Simulation summary

formula	space group	case	method	remark	result
chalcopyrite CdSnAs2	-	+3% (001) biaxial strain	sX-LDA	-	energy relative to the unstrained cell 10.93 meV/atom; mean in-plane stress, positive in tension 2.004 GPa
CaGa4O7	C2/c	+1.5% shear strain between [100] and [010]	PET-OMat-S+D3(BJ) (machine-learned potential)	-	energy relative to the unstrained cell 0.199 meV/atom; shear stress 0.331 GPa
SrAg2AuGa4	I4/mmm	+2.4% uniaxial strain along [001]	GGA-PBEsol	doubtful	energy relative to the unstrained cell 1.441 meV/atom
antiperovskite Ti3AlN	-	-1.5% (111) biaxial strain	SCAN+rVV10	-	energy relative to the unstrained cell 3.108 meV/atom; mean in-plane stress, positive in tension -2.622 GPa
Hg2Zn2S3Te	R3m, #160	+0.5% (11-20) biaxial strain	SOGGA	-	energy relative to the unstrained cell 0.225 meV/atom; mean in-plane stress, positive in tension 0.406 GPa
MgCd4S3Te2	R3m, #160	+1.5% uniaxial deformation along [0001]	MACE-MPA-0+D3(BJ) (machine-learned potential)	-	energy relative to the unstrained cell 1.101 meV/atom; uniaxial stress, positive in tension 0.831 GPa
In3Al4AsBi6	R3m	+0.8% uniaxial strain along [0001]	GAM	-	energy relative to the unstrained cell 0.380 meV/atom; uniaxial stress, positive in tension 0.421 GPa
NbNiGe	Pnma, #62	-2% (001) biaxial strain	PET-MAD-S 1.6 (machine-learned potential)	-	energy relative to the unstrained cell 10.68 meV/atom; mean in-plane stress, positive in tension -6.231 GPa
In3GaAs2Sb2	Amm2, #38	+2% (010) biaxial strain	PET-OMat-S (machine-learned potential)	-	energy relative to the unstrained cell 6.661 meV/atom; mean in-plane stress, positive in tension 1.654 GPa
Mg2BeZn2Te5	I-4m2	-2.4% uniaxial strain along [110], other dimensions held	GGA-PBEsol	-	energy relative to the unstrained cell 3.719 meV/atom; uniaxial stress, positive in tension -1.531 GPa
Pd3Zn2In	P4/mmm, #123	under uniaxial strain of -3.6% in the [100] direction, other dimensions fixed	PET-MAD-S 1.6 (machine-learned potential)	-	energy relative to the unstrained cell 9.830 meV/atom; uniaxial stress, positive in tension -6.171 GPa
ScAg2O4	I41/a, #88	-1.5% uniaxial deformation along [001]	PET-MAD-S 1.6 (machine-learned potential)	-	energy relative to the unstrained cell 1.667 meV/atom; uniaxial stress, positive in tension -3.209 GPa